[BLYP] Mg2SiO4 [Cmc21], Ru substituting for Si, 1 in 6: theoretical gap between filled and empty levels = 0.837 eV
[DFT (LDA)] GeTe [P4/m], (001) surface, 9.9 Å film: electron affinity = 4.51 eV; vs observed: GeTe (R3m): electron affinity = 4.2 eV (2e+20 carriers per cm³, from Al-Al2O3-GeTe junction, tunnelling)
[DFT-r2SCAN] Pd2Sc2Ge3 [P21/m], neutral interstitial H atom, 28-atom cell: largest shift of a host atom = 0.238 Å
[DFT-PBEsol] Pd5Al2 [C2/c]: density of states within about 0.4 eV of the Fermi level = 0.366 states/eV per atom
[DFT-HSE06] BaRhPtIn2 [P4/nmm], (100) surface, 7.0 Å film: work function = 3.53 eV
[AM05] YGeS [I4/mmm], Bi at the Ge position, 1 in 10: density of states within about 0.4 eV of the Fermi level = 0.350 states/eV per atom
[DFT-PBEsol] CsSnFBr2 [P21/m], (010) surface, 6.6 Å film (remark: doubtful: the cells may differ in a second way, such as a distortion that only some of them made, so their differences needn't come from the stated change): electron affinity = 2.58 eV
[Stillinger-Weber (force field)] CdZn4SeTe4 [Imm2]: lowest optical phonon at the zone centre (negative if imaginary) = 49.22 cm⁻¹